Hf5ZnSb3 (space group P63/mcm), neutral Zn interstitial, 36-atom cell by r2SCAN meta-GGA => maximum atomic displacement in the host lattice 0.594 Å
monoclinic zirconium trisulfide (space group No. 11), two-dimensional crystal, 1 layer by HSE06+D3 => ionization potential (IP) 6.59 eV
tetragonal Ca4Ir (space group No. 141), (001)-oriented surface, 4.0 Å film by vdW-DF3-opt2 => mean density of states in a window of roughly ±0.4 eV centred on E_F 0.676 states/eV per atom
orthorhombic KNa7O4 (space group No. 44) by DFT-LDA (remark: doubtful: it includes the strain energy of another functional's geometry) => formation enthalpy -1.45 eV/atom
rhombohedral Fe3IrSi4 (space group No. 146), neutral Si monovacancy (next to 5 Fe, 2 Ir and 6 Si), 32-atom cell, from the pure elements by SevenNet-0 (machine-learned potential) => E_f 1.69 eV
Sr2YSbO6 (space group P21/c), (010) surface, 5.9 Å film by r2SCAN meta-GGA => ionization potential (IP) 5.10 eV
orthorhombic Sr2IrPt3Ga4 (space group No. 21) by HISS => mean density of states in a window of roughly ±0.4 eV centred on E_F 0.314 states/eV per atom
tetragonal Y4CS3 (space group No. 139) by PET-OMat-S (machine-learned potential) => mean atomic volume 20.2 Å^3/atom